First-principles data

crystal & symmetry & method & remark & enthalpy of formation [eV atom⁻¹] \\
\hline
Ba$_2$In$_3$Sn & Cm, No. 8 & AM05 & doubtful: it includes the strain energy of another functional's geometry & -0.5 \\